Computed values

Formula	Case	Theory	Remark	Lower-bound log₁₀ uptake-rate ratio, oxidised Mo/SiO2, at 250 °C	Lower-bound log₁₀ uptake-rate ratio, oxidised Mo/SiO2, at 400 °C	Lower-bound log₁₀ uptake-rate ratio, oxidised Mo/SiO2, at 550 °C	Upper limit of log10 of the uptake rate on oxidised Mo over that on SiO2 at 250 °C	Upper limit of log10 of the uptake rate on oxidised Mo over that on SiO2 at 400 °C	Upper limit of log10 of the uptake rate on oxidised Mo over that on SiO2 at 550 °C
amorphous MoO3 with 4.1 OH per nm² (a model of molybdenum's native oxide) versus amorphous SiO2 with 4.1 OH per nm²	initial uptake of MoOCl4 with no inhibitor, precursor at 10 Pa	transition-state theory on optB88-vdW//r2SCAN+rVV10 (no better than guessing on published processes)	r2SCAN+rVV10 missed its lab check on sticking probabilities; first steps on ideal surfaces, not a film's selectivity; one patch of a glass that a learned potential made; the limits are for a further step that takes 1 s or no time; the slab has a lower form; this approach missed its lab check on selectivity; uptake on oxidised Mo is rough	-7.5	-8.7	-9.4	-1.9	-1.4	-1.0